DFT results

Crystal, System, Method, Remark, Result
"mono-H-terminated Si(111), one H per top-layer Si", "etch step (*Si)SiH3 + HCl(g) → *SiH + SiH3Cl(g) (HCl breaking the last Si-Si back bond), 1.15 nm^2 surface supercell", transition-state theory on r2SCAN+rVV10, this method missed its lab check on barriers, "log10 of the pseudo-first-order rate constant in s⁻¹ per free site, from the gas at 1 Torr and 25 °C -18.2; log10 of the pseudo-first-order rate constant in s⁻¹ per free site, from the gas at 1 Torr and 250 °C -9.4; log10 of the pseudo-first-order rate constant in s⁻¹ per free site, from the gas at 1 Torr and 600 °C -4.6; common logarithm of the elementary-step rate constant in s⁻¹ at 25 °C, referenced to the adsorbed state -11.1"
"clean Ge(001)-(2×1) surface, εxx = εyy = −1.5%", "reaction PH3(g) → PH2* + H* (dissociative adsorption) at the two atoms of one dimer (bare Ge and bare Ge), periodic surface cell, 2.48 nm²", transition-state theory on HSE06-D3(BJ)//r2SCAN+rVV10, r2SCAN+rVV10 missed its lab check on barriers, "lg(r/s⁻¹) per free surface site, gas → TS, 1 Torr, 300 °C 3.2; lg(r/s⁻¹) per free surface site, gas → TS, 1 Torr, 400 °C 3.1; lg(r/s⁻¹) per free surface site, gas → TS, 1 Torr, 500 °C 3.0; log k (base 10, s⁻¹) referenced to the adsorbed state, T = 300 °C 4.2; log k (base 10, s⁻¹) referenced to the adsorbed state, T = 400 °C 5.4; log k (base 10, s⁻¹) referenced to the adsorbed state, T = 500 °C 6.3"
α-cristobalite SiO2(101) surface with a single-silanol density of 4.9 nm⁻², "reaction O-AlMe2* + N2O → O-AlMe(OMe)* + N2 (oxidant's insertion; following O-H* + AlMe3 → O-AlMe2* + CH4; the grafted Al is bonded to one O and one OH of the surface), periodic surface cell, 1.63 nm²", transition-state theory on rev-vdW-DF2//r2SCAN+rVV10, not checked against measurements, "lg(r/s⁻¹) per free surface site, gas → TS, 1 Torr, 100 °C -14.1; lg(r/s⁻¹) per free surface site, gas → TS, 1 Torr, 200 °C -10.4; lg(r/s⁻¹) per free surface site, gas → TS, 1 Torr, 300 °C -8.0; lg(r/s⁻¹) per free surface site, gas → TS, 1 Torr, 400 °C -6.2; log k (base 10, s⁻¹) referenced to the adsorbed state, T = 100 °C -7.0; log k (base 10, s⁻¹) referenced to the adsorbed state, T = 200 °C -2.7"
"H:Si0.5Ge0.5(100)-2×1 (two H per dimer, one on each atom)", "reaction Si-H* + BCl3 → Si-BCl2* + HCl (ligand exchange on a hydrogen-ended surface), periodic surface cell, 1.22 nm²", transition-state theory on rev-vdW-DF2//r2SCAN+rVV10, not checked against measurements; one random arrangement of the alloy, "lg(r/s⁻¹) per free surface site, gas → TS, 1 Torr, 100 °C -13.1; lg(r/s⁻¹) per free surface site, gas → TS, 1 Torr, 200 °C -9.9; lg(r/s⁻¹) per free surface site, gas → TS, 1 Torr, 300 °C -7.8; lg(r/s⁻¹) per free surface site, gas → TS, 1 Torr, 400 °C -6.3; log k (base 10, s⁻¹) referenced to the adsorbed state, T = 100 °C -5.4; log k (base 10, s⁻¹) referenced to the adsorbed state, T = 200 °C -1.7"
(0001) surface of β-Si3N4 with 6.0 NH2 nm⁻² and 6.0 NH nm⁻², "etch step (*N)2(*NH)SiF + CHF3(g) → (*N)2SiF2 + *NH(CHF2) (CHF3 breaking the Si-N back bond (to *NH)), 1.50 nm^2 surface supercell", transition-state theory on r2SCAN+rVV10, this method missed its lab check on barriers, "log10 of the pseudo-first-order rate constant in s⁻¹ per free site, from the gas at 1 Torr and 25 °C -68.0; log10 of the pseudo-first-order rate constant in s⁻¹ per free site, from the gas at 1 Torr and 250 °C -38.7; log10 of the pseudo-first-order rate constant in s⁻¹ per free site, from the gas at 1 Torr and 600 °C -22.9; common logarithm of the elementary-step rate constant in s⁻¹ at 25 °C, referenced to the adsorbed state -63.1; common logarithm of the elementary-step rate constant in s⁻¹ at 250 °C, referenced to the adsorbed state -31.5; common logarithm of the elementary-step rate constant in s⁻¹ at 600 °C, referenced to the adsorbed state -14.6"
otherwise H-terminated InN(0001), "reaction H2(g) + CH3* → H* + CH4(g) (exchange with a surface group; the molecule's H atom bonds to the surface group's C atom, and the rest of the molecule stays on the surface) at a surface In atom, H-covered to 0.75 monolayer, next to an H-covered In, 1.30 nm² periodic surface cell", transition-state theory on rev-vdW-DF2//r2SCAN+rVV10, not checked against measurements, "lg(r/s⁻¹) per free surface site, gas → TS, 1 Torr, 400 °C -3.3; lg(r/s⁻¹) per free surface site, gas → TS, 1 Torr, 550 °C -2.1; lg(r/s⁻¹) per free surface site, gas → TS, 1 Torr, 700 °C -1.3"
amorphous Ta2O5 with 4.7×10¹⁴ OH/cm², "reaction O-HfCl3* + H2O → O-HfCl2(OH)* + HCl (co-reactant's ligand exchange; following O-H* + HfCl4 → O-HfCl3* + HCl; the grafted Hf is bonded to two O and one OH of the surface), periodic surface cell, 1.27 nm²", transition-state theory on HSE06-D3(BJ)//r2SCAN+rVV10, r2SCAN+rVV10 missed its lab check on barriers; a lower path may exist; one patch of a glass that a learned potential made; other bonds change too; the barrier may be largely the molecule's release from another site; the products lie above the transition state, "lg(r/s⁻¹) per free surface site, gas → TS, 1 Torr, 200 °C 2.3; lg(r/s⁻¹) per free surface site, gas → TS, 1 Torr, 300 °C 2.3; lg(r/s⁻¹) per free surface site, gas → TS, 1 Torr, 400 °C 2.3; log k (base 10, s⁻¹) referenced to the adsorbed state, T = 100 °C 2.0; log k (base 10, s⁻¹) referenced to the adsorbed state, T = 200 °C 4.3; log k (base 10, s⁻¹) referenced to the adsorbed state, T = 300 °C 5.7"
"GaN(0001), with OH on three in four of the top Ga atoms and H2O on the rest", "reaction O-H* + MoO2Cl2 → O-MoO2Cl* + HCl (first ligand exchange), periodic surface cell, 1.05 nm²", transition-state theory on RPBE//r2SCAN+rVV10, r2SCAN+rVV10 missed its lab check on barriers; a higher saddle may lie on the way; a lower path may exist; other bonds change too; the polar slab has an unscreened field, "lg(r/s⁻¹) per free surface site, gas → TS, 1 Torr, 100 °C -26.4; lg(r/s⁻¹) per free surface site, gas → TS, 1 Torr, 200 °C -20.9; lg(r/s⁻¹) per free surface site, gas → TS, 1 Torr, 300 °C -17.3; lg(r/s⁻¹) per free surface site, gas → TS, 1 Torr, 400 °C -14.7"